formula	space group	theory	result
Co₂PtTi₃	P4/mmm, No. 123	r2SCAN	field gradient Vzz (Co) 0.57 ×10²¹ V/m²; field gradient's asymmetry (Co) 0.00; quadrupole coupling size (Co) 5.76 MHz; highest NQR line (Co) 1.23 MHz
W4Ni2C	Fd-3m	r2SCAN	field gradient Vzz (Ni) -1.70 ×10²¹ V/m²; field gradient's asymmetry (Ni) 0.00; quadrupole coupling size (Ni) 6.67 MHz; highest NQR line (Ni) 3.34 MHz; field gradient Vzz (C) -0.06 ×10²¹ V/m²; field gradient's asymmetry (C) 0.00
ClPZn₂	I4̄2d, No. 122	r2SCAN	field gradient Vzz (Zn) -14.8 ×10²¹ V/m²; field gradient's asymmetry (Zn) 0.27; quadrupole coupling size (Zn) 43.7 MHz; highest NQR line (Zn) 12.9 MHz; field gradient Vzz (P) 0.078 ×10²¹ V/m²; field gradient's asymmetry (P) 0.00
Ag2Au3Ga2	C2/m	r2SCAN	field gradient Vzz (Ag) 2.93 ×10²¹ V/m²; field gradient's asymmetry (Ag) 0.24; field gradient Vzz (Ga) -5.32 ×10²¹ V/m²; field gradient's asymmetry (Ga) 0.46; quadrupole coupling size (Ga) 22.0 MHz; highest NQR line (Ga) 11.4 MHz
Cl₄K₂LiRb	Cmcm, No. 63	r2SCAN+rVV10	field gradient Vzz (Rb) 0.71 ×10²¹ V/m²; field gradient's asymmetry (Rb) 0.82; quadrupole coupling size (Rb) 2.31 MHz; highest NQR line (Rb) 1.28 MHz; field gradient Vzz (K) 0.67 ×10²¹ V/m²; field gradient's asymmetry (K) 0.57
Cs₃LiTe₈Th₃	R3̄m, No. 166	r2SCAN+rVV10	field gradient Vzz (Cs) -8.10 ×10²¹ V/m²; field gradient's asymmetry (Cs) 0.77; quadrupole coupling size (Cs) 0.671 MHz; highest NQR line (Cs) 0.135 MHz; field gradient Vzz (Li) 0.01 ×10²¹ V/m²; field gradient's asymmetry (Li) 0.00
Cu₅In₂Mn	P4/mmm, No. 123	r2SCAN	field gradient Vzz (Mn) -0.54 ×10²¹ V/m²; field gradient's asymmetry (Mn) 0.00; quadrupole coupling size (Mn) 4.32 MHz; highest NQR line (Mn) 1.30 MHz
TlCaAcCl6	P-31c	r2SCAN+rVV10	field gradient Vzz (Ac) 13.2 ×10²¹ V/m²; field gradient's asymmetry (Ac) 0.00; field gradient Vzz (Cl) -3.03 ×10²¹ V/m²; field gradient's asymmetry (Cl) 0.18; quadrupole coupling size (Cl) 5.98 MHz; highest NQR line (Cl) 3.01 MHz